DFT results

According to r2SCAN, Al3PtY3Si2 [P-62m, No. 189] has a lowest zone-centre optic mode frequency (negative when imaginary) of 105.2 cm-1.
At the r2SCAN level, In_Mg (site 2 of 2) in SnMg2SiAs4 [I-4, No. 82] (site fraction 1/10) shows a substitutional energy of 1.69 eV.
According to LAK, HfBaAsPO8 [Cm, No. 8] (remark: doubtful: it includes the strain energy of another functional's geometry) has an alloy formation enthalpy from the C2/m parent compounds BaHfP2O8 and BaHfAs2O8 of 4.739 meV per atom.
According to PBEsol, SnCu2In2 [C2/c, No. 15] has a near-Fermi-level density of states (DOS, window half-width ≈ 0.2 eV) of 0.340 states/eV per atom, a Voigt–Reuss–Hill shear modulus of 28.29 GPa, a Young's modulus (Voigt–Reuss–Hill average) of 75.49 GPa, a Voigt-Reuss-Hill Poisson ratio ν_VRH of 0.334, a vL (polycrystal) of 3.764 km/s and a transverse acoustic velocity vT in polycrystalline form of 1.877 km/s.
At the LDA level, neutral v_Sn (site 1 of 3) in SnCdO2 [P1, No. 1] (simulation box of 24 atoms) shows a calculated widest DOS gap near the Fermi level EF of 1.080 eV and a calculated HOMO-LUMO gap of 0.000 eV.
According to EAM (force field), FePd2Au [P4/mmm] (remark: without LO-TO splitting) has a maximum zone-center phonon frequency (no LO-TO splitting) of 228 cm-1.
According to PBEsol, tetragonal TaAgO3 (101) (8.0 Å thick film) has an E_vac − E_VBM of 6.42 eV.
At the r²SCAN+D3(BJ)-ATM level, a neutral Mo vacancy (3-fold site) in Zr2Mo2C3 [R3m] (28-atom cell, from the pure elements) shows a ΔEf of 2.69 eV.
At the PBEsol level, Br_Te in PtSeTe [C2/m, No. 12] (site fraction 1/12) shows a near-Fermi-level density of states (DOS, window half-width ≈ 0.4 eV) of 0.373 states/eV per atom.
At the optB88-vdW level, GaTiO3 [R3c, No. 161] shows a net magnetization of 0.20 Bohr magnetons per atom.
At the N12 level, Cl_O (site 1 of 8) in NbTaTi2O8 [Cm, No. 8] (site fraction 1/32) (remark: doubtful: it includes the strain energy of another functional's geometry) shows a substitutional energy of 3.57 eV.
At the HSE06 level, hexagonal Gd2O3 (11-20) [P-3m1, No. 164] (3.7 Å thick film) shows a calculated bandgap energy of 3.75 eV. Experimentally, bulk Gd2O3 (Ia-3) has a band gap of 5.3 eV (approximate).
At the r²SCAN+rVV10 level, a 2D slab of HgCa2I4 [R-3m, No. 166] (1 ML) shows a hole effective mass (harmonic mean over directions) of 3.205 m_0.
According to r²SCAN+D3(BJ)-ATM, NiAs-type NbS (10-10) (14.1 Å thick film) has a near-Fermi-level density of states (DOS, window half-width ≈ 0.2 eV) of 0.609 states/eV per atom.
At the HSE06 level, Pt_Ir (next to 6 Ir, 4 Mg and 4 Zr) in Ir3Zr2Mg [P4/mmm, No. 123] (site fraction 1/12) shows a substitutional energy of -0.24 eV.
At the r²SCAN+rVV10 level, a neutral Fe interstitial in RaFeTeO6 [P312] (27-atom cell, from the pure elements) (remark: doubtful: the reference from which the result counts may be unsound) shows a ΔEf of -0.53 eV.
According to HSE06, PdPtBa2 (100) [P21/m, No. 11] (11.4 Å thick film) has an electron work function of 2.51 eV.
According to MACE-MPA-0 (machine-learned potential), Pt2Co3Cu3 [C222] has an elastic Debye temperature θD of 344.7 K.
According to PBEsol, TaYN2O [Pnma, No. 62] (remark: doubtful) has a hole effective mass (harmonic mean over directions) of 0.347 m_0.
According to HSE06, Ga3MnY2 (10-10) [P63/mmc, No. 194] (14.3 Å thick film) (remark: doubtful: it includes the strain energy of another functional's geometry) has a surface energy of 1.12 J/m².
According to HSE06, CrNi3 [P4/mmm] has a near-Fermi-level density of states (DOS, window half-width ≈ 0.4 eV) of 0.813 states/eV per atom.
According to r²SCAN+SOC, AgCu [R-3m] has a near-Fermi-level density of states (DOS, window half-width ≈ 0.4 eV) of 0.272 states/eV per atom.
At the HSE06 level, a thin film exposing the (100) face of BiIn2Sr (about 10 Å thick, orientation given in the ordered crystal's axes, with gallium in place of the outermost indium) shows a near-Fermi-level density of states (DOS, window half-width ≈ 0.2 eV) of 0.277 states/eV per atom.
At the r2SCAN level, PbNiK2N6O12 [Fm-3, No. 202] shows a calculated widest DOS gap near the Fermi level EF of 1.659 eV and a calculated HOMO-LUMO gap of 1.659 eV.